a single Pt adatom on Cu(100) under 1.5% of biaxial compression was studied in transition-state theory on r2SCAN+rVV10 (remark: not checked against measurements; the prefactor is assumed, and may be tenfold off), where its rate per path of the adatom exchange mechanism with a surface-layer atom at 25 °C equals 9e-05 s⁻¹, its rate per path of the adatom exchange mechanism with a surface-layer atom at 100 °C equals 0.18 s⁻¹, its rate per path of the adatom exchange mechanism with a surface-layer atom at 250 °C equals 1100 s⁻¹ and its rate per path of the adatom exchange mechanism with a surface-layer atom at 400 °C equals 130000 s⁻¹.

Within transition-state theory on r2SCAN+rVV10, a single Co adatom on the Al(111) surface whose outermost layer is one-quarter Pd (remark: not checked against measurements; the search for paths was incomplete; the adatom is metastable, as it's lower once it enters or rearranges the surface; functionals disagree on its spin; the added element's arrangement is assumed) is found to have a rate per path of the adatom exchange mechanism with a surface-layer atom at 25 °C of 6.7e+08 s⁻¹, a rate per path of the adatom exchange mechanism with a surface-layer atom at 100 °C of 4.2e+09 s⁻¹, a rate per path of the adatom exchange mechanism with a surface-layer atom at 250 °C of 3.4e+10 s⁻¹ and a rate per path of the adatom exchange mechanism with a surface-layer atom at 400 °C of 1.1e+11 s⁻¹.

Within transition-state theory on r2SCAN+rVV10 with PBEsol's prefactor, an individual Zn atom on the (100) surface of Mo (remark: this method missed its lab check on barriers; the slab's magnetism may be an artefact; the prefactor is assumed, and may be tenfold off) is found to have a rate per path of the adatom exchange mechanism with a surface-layer atom at 25 °C of 3.2e-12 s⁻¹, a rate per path of the adatom exchange mechanism with a surface-layer atom at 100 °C of 2.3e-07 s⁻¹, a rate per path of the adatom exchange mechanism with a surface-layer atom at 250 °C of 0.081 s⁻¹ and a rate per path of the adatom exchange mechanism with a surface-layer atom at 400 °C of 95 s⁻¹.

Within transition-state theory on RPBE with r2SCAN+rVV10's prefactor, a single Ag adatom on Au(100) (remark: the same calculation in r2SCAN+rVV10 missed its lab check on barriers; the prefactor is assumed, and may be tenfold off) is found to have a rate per path of the adatom exchange mechanism with a surface-layer atom at 25 °C of 1.9e+07 s⁻¹, a rate per path of the adatom exchange mechanism with a surface-layer atom at 100 °C of 2.1e+08 s⁻¹, a rate per path of the adatom exchange mechanism with a surface-layer atom at 250 °C of 3.1e+09 s⁻¹ and a rate per path of the adatom exchange mechanism with a surface-layer atom at 400 °C of 1.4e+10 s⁻¹.